First-principles data

YHfB4 (P6/mmm), 1 + 1 superlattice | WC | ΔE_f: -0.9 eV/atom